Calculated properties

Calculations on rhombohedral SrSe (strontium selenide) (R3m, No. 160) (in the SrS lattice) with HSE yield a calculated minimum vertical band gap of 3.652 eV. Experiment gives unstrained SrSe (NaCl structure, Fm-3m) a smallest direct gap of 4.47 eV (2 K, at X).